PBE0-D3(BJ) gives the gas-phase reaction GeCl4(thf) → GeCl4 + THF (thf: tetrahydrofuran) (remark: not checked against measurements; a ligand is only loosely held) a bond dissociation enthalpy (BDE) at 298 K of 14.8 kJ mol⁻¹ and a reaction entropy change at 298 K, 1 bar of 136 J/(mol K).

rev-vdW-DF2 predicts that HfCl4 adsorbed on bare Au(111) (coverage 0.86 per nm², intact) (remark: the real surface's reconstruction is left out) has a d_min(Hf_ads-Au_surf) of 2.87 Å.

r²SCAN ΔSCF predicts that an Al atom (bonded to 4 O at 1.74 to 1.79 Å; 3.6 Å into the amorphous Al2O3 from the electrode's outer plane) in a stack of amorphous Al2O3 sandwiched between TaN(001) electrodes with 4.8 additional O atoms/nm² (remark: atoms' shifts narrowly missed their lab check; one small model of the interface; the stack has a lower, rebuilt form; the oxide's binding energies are probably too high) has an Al 2p BE (vs. E_F, calibrated to one measured line) of 74.87 eV.

r²SCAN molecular dynamics gives one impact of a neutral 4 eV Xe atom on clean Pt(111) surface (45° off-normal incidence, aimed along a line 1.08 Å from one top-layer Pt atom and 1.87 Å from another, substrate temperature 0 K) (remark: not checked against measurements; one trajectory, not a mean) a number of broken bonds remaining in the slab of 0.00.

DFT-HSE06 predicts that O interstitial in amorphous In-Ga-Zn-O (In:Ga:Zn = 2:1:3) (at a site where it rests at charge 0 as a peroxide ion, with O bonded to Zn at 1.95 Å, Zn at 2.13 Å, In at 2.24 Å, and O bonded to Zn at 2.02 Å, Ga at 2.16 Å, Zn at 2.47 Å, Fermi level at the conduction band minimum, against ½O2) (remark: a learned potential made the glass; not checked against measurements, and a related check on crystals missed; a single hole may be bound too weakly; one site in one model; a lower form of another sort isn't counted) has a defect formation energy, q = -1 of 0.91 eV.

r²SCAN+rVV10 gives SiH3(NMe2) adsorbed on amorphous InGaZnO4 with 6.9 OH per nm² (associative (non-dissociative) adsorption at 0.86 nm⁻²) (remark: partly dissociated, with a bond stretched by over 18%; one small patch, and a learned potential made the glass; the surface is metastable, as it has a lower form) a d_min(N_ads-Ga_surf) of 1.95 Å, a d_min(Si_ads-O_surf) of 1.72 Å, a largest change in d(Si–N) from the free to the adsorbed molecule of 0.353 Å, a largest change in d(Si–H) from the free to the adsorbed molecule of 0.071 Å and a largest change in d(C–N) from the free to the adsorbed molecule of 0.021 Å.

rev-vdW-DF2 predicts that B on N's site beside a vacancy of N in free-standing monolayer h-BN (remark: the conduction band edge is a weakly bound state; such values missed their lab check) has a charge-state transition level (+1/0) under the CBM of 3.81 eV and a charge-state transition level (0/-1) under the CBM of 1.25 eV.

r²SCAN+rVV10 predicts that the clean W-terminated WC(0001) surface with an adsorbed Mo_6 cluster (unreacted on the surface) (remark: this method missed its lab check; a larger cell may hold a lower, longer shape) has an energy of the heaped or upright form less the flat-lying form of 0.75 eV.

DFT-PBEsol predicts that Y-substituted rutile TiO2 (12-f.u. supercell, 2 Y_Ti, 1 oxygen vacancy) (lowest arrangement found, stress-free, space group Pm, the ideal rutile cell's axes a ≤ b, single domain at 0 K and fixed strain) (remark: the same calculation in r2SCAN+rVV10 missed its lab check; the rutile cell can't hold a distortion that may lower it; a very soft mode makes the permittivity uncertain along one axis; functionals disagree on whether it's polar; the soft mode is very sensitive to the pseudopotentials; the cell is polar, so this may be a frozen ferroelectric's response; its symmetry isn't settled; undoped rutile TiO2 comes out much too soft) has a minimum principal static relative permittivity of 21.6, a median eigenvalue of the static permittivity tensor ε_s of 47.5 and a lower bound on the highest principal static permittivity of 100.

LDA on r²SCAN+rVV10 geometries gives a substrate-free Hf0.5Zr0.5O2 film 2 cation layers thick, cut parallel to the (110) plane of the tetragonal P42/nmc crystal (indices defined for lattice constants 3.6, 3.6, 5.2 Å, hafnium and zirconium occupying alternate planes, double-sided adsorption with 2 H2O per side in a 26 Å² cell) (remark: not checked against measurements) an E_rel w.r.t. monoclinic P21/c bulk and H2O(g) at 0 K of -433.7 meV per cation and a relative energy of the parent bulk polymorph, referenced to bulk monoclinic P21/c of 84.7 meV per cation.

DFT-r2SCAN predicts that polar orthorhombic (Pca21) HfO2 with Ta on 12.5% of the cation sites and N on 6.25% of the anion sites (unstressed, a single quasi-random Hf28Ta4O60N4 supercell, uniform P reversal in which polar and spacer layers trade places) (remark: the same calculation in r2SCAN+rVV10 missed its lab check; real films switch at far lower fields) has an E_c,int from the path's maximum slope, forward direction of 19.3 MV/cm and an E_c (intrinsic, max. path slope, backward) of 17.6 MV/cm.

ωB97M-V//ωB97X-D3(BJ) gives the gas-phase dissociative ionization e⁻ + ZrCpF2 → ZrF2 + Cp⁺ + 2 e⁻ (remark: not checked against measurements; a ground state's spin is unsure) an E_th (thermochemical, 0 K) of 13.01 eV.